{"formula": "SrSn2Te3", "sg": "P-3m1", "case": "neutral Te-on-Sn antisite, 24-atom cell, from the pure elements", "xc": "MACE-MPA-0 (machine-learned potential)", "formation energy [eV]": 1.30}
{"formula": "In2Al2AsSb3", "sg": "P3m1", "case": "V_Al^0 (next to 1 As and 3 Sb), 32-atom supercell, elemental reference states", "xc": "hybrid DFT (HSE06)", "remark": "doubtful: it includes the strain energy of another functional's geometry", "formation energy [eV]": 3.39}
{"formula": "2H-niobium diselenide", "case": "Hf_Nb, 1 out of 8", "xc": "GFN1-xTB (tight binding)", "remark": "doubtful: it relaxed to a cell whose proportions differ from the given one's by over 8%", "density of states N(E) averaged over approximately E_F ± 0.4 eV [states/eV per atom]": 1.012}
{"formula": "RhAl3", "sg": "P6_3/mmc", "xc": "DFT (PBEsol)", "C33 [GPa]": 312.9, "C44 [GPa]": 52.83, "Poisson's ratio (Hill)": 0.328, "longitudinal wave speed c_L in a polycrystal [km s⁻¹]": 6.591, "S-wave velocity of the polycrystalline material [km s⁻¹]": 3.337, "Debye temperature (elastic) [K]": 450.4}
{"formula": "Sc6Al2N", "sg": "Fm-3m", "xc": "LAK", "density of states N(E) averaged over approximately E_F ± 0.4 eV [states/eV per atom]": 0.821}
{"formula": "YRh2Zn2", "sg": "P4/mbm", "xc": "DFT (LDA)", "remark": "doubtful: it includes the strain energy of another functional's geometry", "formation energy from the elements [eV atom⁻¹]": -0.55}
{"formula": "MgAgSn", "sg": "I4/mmm", "xc": "DFT (r2SCAN)", "lattice parameter a [angstrom]": 3.263, "unit-cell parameter c [angstrom]": 24.41, "crystal density [g/cm³]": 6.411, "average nearest-neighbor distance [angstrom]": 2.916, "shortest interatomic distance d_min [angstrom]": 2.846}
{"formula": "Sn4Ge4SeS3Te4", "sg": "Cm", "xc": "rev-vdW-DF2", "volume per atom [A^3/atom]": 26.7}
{"formula": "TaCuGaAl", "sg": "Pmmm", "case": "Ga_Cu^0, 32-atom simulation cell", "xc": "r2SCAN+SOC", "density of states N(E) averaged over approximately E_F ± 0.4 eV [states/eV per atom]": 0.247}
{"formula": "Mg5In2Ga", "sg": "I4/mmm", "xc": "DFT (r2SCAN)", "density of states N(E) averaged over approximately E_F ± 0.2 eV [states/eV per atom]": 0.377}
{"formula": "Ti2TaNi", "sg": "P4/mmm", "xc": "DFT (PBEsol)", "remark": "doubtful: it relaxed to a cell whose proportions differ from the given one's by over 8%", "Debye temperature (elastic) [K]": 267.3}
{"formula": "InGa2P3", "sg": "P2", "case": "O_i^0, 24-atom supercell, elemental reference states", "xc": "hybrid DFT (HSE06)", "remark": "doubtful: it includes the strain energy of another functional's geometry", "formation energy [eV]": -1.20}